Calculated properties

Formula  Symmetry  Functional  Result  measured
EuYCuSeS2  Cmcm  DFT-r2SCAN  n(Eu 5d) per atom summed over filled states 1.4; n(Eu 4f) per atom summed over filled states 6.9; centre of gravity of the occupied Eu 4f states with respect to the top of the valence band -0.10 eV; n(Y 4d) per atom summed over filled states 1.9; n(Cu 3d) per atom summed over filled states 9.7; centre of gravity of the occupied Cu 3d states with respect to the top of the valence band -3.18 eV  -
BaCu2Ge  Pmmn  DFT-r2SCAN  reflectance (λ = 450 nm) 43 %; reflectance (λ = 550 nm) 51 %; reflectance (λ = 633 nm) 55 %; reflectance (λ = 650 nm) 54 %  -
SrCaMnSe3  Cmcm, orthorhombic  r²SCAN+rVV10  separation of the two highest valence bands in the VBM spin channel 0.00 eV  -
Fe2TeSe3  Pm, monoclinic  DFT-r2SCAN  first-neighbor distance r(Fe–Se) 2.50 Å; shortest Se–Se distance 2.53 Å; first-neighbor distance r(Te–Se) 2.60 Å  -
PbClF  Pnma  DFT-r2SCAN  E_hull 15 meV/atom; cohesive energy of the solid 3.69 eV atom⁻¹; density 6.91 g/cc; spin-orbit-corrected formation energy per atom -1.901 eV atom⁻¹  PbClF (P4/nmm): formation enthalpy = -534.7 kJ/mol (298 K); PbClF (tetragonal, P4/nmm): density = 7.05 g/cm³ (298 K)
Ba4Ge3S9Cl2  P63, hexagonal  r²SCAN+SOC  valence-band spin splitting Δ_v 19 meV; linear spin-splitting coefficient for holes 0.08 eV Å; spin-splitting energy ΔE (CB) 0.00 meV  -
LiMgPd4Sn2  R-3m, rhombohedral  DFT-r2SCAN  width of the energy range where the principal components of Re ε differ in sign 0.00 eV; mean imaginary dielectric constant ε₂ due to interband transitions at wavelengths of 800 to 2500 nm 4.8  -
Pd9Sn2Te  P4/mmm, tetragonal  DFT-r2SCAN  theoretical band gap E_g 0.00 eV  -